Calculated properties

Calculations on Cu4BeO5 in I-4m2 with r2SCAN+U yield an altermagnetic (AM) stabilisation energy ΔE = min(E_non-AM) − min(EAM) of -1.9 meV per magnetic atom.

With DFT-r2SCAN, we obtain for Gd2SiO5 in P21/c an altermagnetic (AM) stabilisation energy ΔE = min(E_non-AM) − min(EAM) of -0.1 meV per magnetic atom.

Calculations on Ag1 Mo2 O13 P3 in P21/c, No. 14 with r2SCAN+U yield an altermagnetic (AM) stabilisation energy ΔE = min(E_non-AM) − min(EAM) of -0.3 meV per magnetic atom.

Calculations on Mn1 Mo2 O4 in Fd-3m, No. 227 with r2SCAN+U yield an altermagnetic (AM) stabilisation energy ΔE = min(E_non-AM) − min(EAM) of -4.1 meV per magnetic atom.